Crystal & Case & Theory & Length of the new Ga-In bond in the product [Å] & Length of the new Ga-H bond in the product [Å] \\
\hline
InN(0001):H & reaction GaH(g) + H* → GaH2* (insertion in a surface bond) at a surface In atom, H on 3 of every 4 surface atoms, 1.30 nm² slab cell & r²SCAN+rVV10 & 2.92 & 1.59 \\